Computed values

We ran rev-vdW-DF2 on the elementary step Mo(C6H6)(CO)3* → Mo(CO)3* + C6H6* on Mo(110) at an O precoverage of 11.4 nm⁻² (periodic surface cell of 1.75 square nanometres) (remark: this method missed its lab check on clean surfaces' barriers; the layer has a lower arrangement that the search missed; the surface itself rearranges; the layer rearranges into a higher form than its reference, and a lower one may exist; only an estimate, as no saddle converged) and found that its transition-state energy referenced to the vapour-phase reactant is 0.60 eV. We ran r2SCAN+rVV10//rev-vdW-DF2 on HCOOH(ads) → COOH(ads) + H(ads) on Ru(0001) at a PhEt precoverage of 1.3 nm⁻² (1.59 nm² cell, PhEt: ethylbenzene) (remark: the same calculation in rev-vdW-DF2 missed its lab check on clean surfaces' barriers; any barrier to entering the layer is left out) and found that its transition-state energy referenced to the vapour-phase reactant is -0.87 eV. We ran optB88-vdW//rev-vdW-DF2 on the reaction O2* → 2 O* on Rh(111) precovered with 6.0 CO per nm² (1.01 nm² cell) (remark: the same calculation in rev-vdW-DF2 missed its lab check on clean surfaces' barriers; any barrier to entering the layer is left out) and found that its transition-state energy referenced to the vapour-phase reactant is -1.44 eV. When SiI3N(CH3)2* dissociation to SiI2N(CH3)2* + I* over the hexagonal MoSi2(10-11) surface with Si termination is calculated with RPBE//rev-vdW-DF2 (remark: the surface itself rearranges), the transition-state energy referenced to the vapour-phase reactant is 0.84 eV.